gaseous WF6(thf)⁻, doublet, in loosely held pieces, anion of: hexafluoro(tetrahydrofuran)tungsten / ωB97X-D3(BJ) / Hirshfeld atomic charge of W 0.70 e / Hirshfeld q_min(F) -0.29 e / most positive fluorine Hirshfeld atomic charge -0.25 e / Hirshfeld spin density on W 0.78 / lowest Hirshfeld spin population (Nα − Nβ) on one F atom 0.02 / maximum Hirshfeld spin population on a single F atom 0.06
gaseous W(C2Me2)(CO)5⁺, doublet, cation of: (2-butyne)pentacarbonyltungsten / ωB97X-D3(BJ) / Hirshfeld atomic charge of W 0.18 e / Hirshfeld charge on the 2-butyne ligand 0.18 e / lowest CO ligand charge (Hirshfeld) 0.10 e / most positive Hirshfeld fragment charge of any coordinated CO 0.15 e / Hirshfeld spin density on W 0.46 / Hirshfeld spin population on the 2-butyne ligand 0.2